Computed values

According to optB88-vdW//r2SCAN+rVV10, the reaction O-[C5H10F3Si]* + Hf(NMe2)4 → O-Hf(NMe2)3* + [C5H10F3Si]NMe2 (Hf(NMe2)4 = tetrakis(dimethylamido)hafnium) at a full inhibitor layer of (dimethylamino)dimethyl(3,3,3-trifluoropropyl)silane (bound by SiMe2(C2H4CF3)(NMe2) + H* → SiC5H10F3* + C2H7N; 1.7 per nm²) on a-HfO2 with a surface OH coverage of 6.7 per nm² (1.19 nm² cell) (remark: not checked against measurements; one patch of a glass that a learned potential made; other bonds change too) has an energy of the adsorbed products relative to the separated reactants of -0.96 eV and an E(separated products) − E(separated reactants) of -0.31 eV.
According to rev-vdW-DF2//r2SCAN+rVV10, the reaction O-H* + Mn(EtCp)2 → O-Mn(EtCp)* + EtCpH (Mn(EtCp)2 = bis(ethylcyclopentadienyl)manganese) on model SiOCH: methylated a-SiO2, 2.8 Si-CH3 nm⁻², 1.4 OH nm⁻² (1.45 nm² cell) (remark: not checked against measurements; one patch of a glass that a learned potential made; the gas's spin state is unsure; the slab may have a lower form) has an energy of the adsorbed products relative to the separated reactants of -1.23 eV, an E(separated products) − E(separated reactants) of -0.45 eV and an annealed-surface reaction energy, separated reactants to separated products of -0.59 eV.
At the r2SCAN+rVV10 level, the reaction Ru(chd)(CO)3 → Ru(CO)3* + chd* (Ru(chd)(CO)3 = tricarbonyl(1,3-cyclohexadiene)ruthenium) at a full inhibitor layer of 3-hexyne (bound by hexyne → C6H9* + ½ H2; 2.7 per nm²), less one molecule per cell, on clean copper (111) surface (1.48 nm² cell) (remark: not checked against measurements; the inhibitors move aside, over an unknown barrier) shows an energy of the adsorbed products relative to the separated reactants of -0.92 eV.
At the r2SCAN+rVV10 level, the reaction MoCl5 → MoCl4* + Cl* at a full inhibitor layer of octylphosphonic acid (bound by OctPO3H2 → PC8H18O3* + ½ H2; 5.4 per nm²), less one molecule per cell, on clean tungsten (110) surface (1.48 nm² cell) (remark: not checked against measurements; includes a rearrangement of the surface; other bonds change too; the inhibitors move aside, over an unknown barrier; the reference layer relaxed to a lower form) shows an energy of the adsorbed products relative to the separated reactants of -3.13 eV.